Simulation summary

BCoMg [#129]; DFT-r2SCAN; resistivity from phonons at 300 K (in the basal plane): 11.28 μΩ cm; resistivity from phonons at 300 K (along c): 31.47 μΩ cm; electron-phonon coupling constant λ: 0.224; electrons' mean free path at 300 K: 14.14 nm
Ba2LaTaO6 [C2/m], -3% biaxial strain in the (001) plane; PET-OMAD-S (machine-learned potential); volume: 16 Å³ per atom
ordered Hf₀.₅Zr₀.₅O₂ [#11]; DFT-PBEsol (remark: without LO-TO splitting); top optical phonon: 948 cm⁻¹
B₂BaGeO₆ [#148]; HLE16 (remark: doubtful); hole mass (harmonic mean over directions): 3.437 m_e
NiRu₂W [#139]; DFT-PBEsol; volume: 13 Å³ per atom
anti-ThCr2Si2-type BiEr₂O₂; DFT-PBEsol; volume: 20 Å³ per atom
Bi₂ClInSeTe₃ [#8]; DFT-r2SCAN; highest zone-centre vibration of the computed cell: 181.4 cm⁻¹
HfTiN2S [I4mm], -0.5% biaxial strain in the (001) plane; DFT-r2SCAN (remark: without LO-TO splitting); top optical phonon: 684 cm⁻¹
Zn8SnGe3O16 [Cm]; MACE-MPA-0 (machine-learned potential); bulk modulus: 147 GPa
I₆NaRbTe [#149]; DFT (LDA); volume: 43 Å³ per atom
NbW [Pm-3m]; DFT-PBEsol; volume: 16 Å³ per atom
GeTiZr [#129]; DFT-PBEsol; density of states within about 0.4 eV of the Fermi level: 0.834 states/eV per atom; highest zone-centre vibration of the computed cell: 273.0 cm⁻¹
AgSn₃ [#123]; HSEsol+SOC (remark: without LO-TO splitting); top optical phonon: 106 cm⁻¹
Ga₃NPSb [#156]; WC (remark: doubtful); density of states within about 0.2 eV of the Fermi level: 0.208 states/eV per atom
RuPt2CuAl2 [P-4m2]; DFT-PBEsol; lowest optical phonon at the zone centre (negative if imaginary): 87.99 cm⁻¹; resistivity from phonons at 300 K (in the basal plane): 34.91 μΩ cm; resistivity from phonons at 300 K (along c): 99.36 μΩ cm; electron-phonon coupling constant λ: 0.283; electrons' mean free path at 300 K: 5.106 nm
AuBrRb₂ [#225]; PET-MAD-S 1.6 (machine-learned potential); energy of formation: -1.2 eV per atom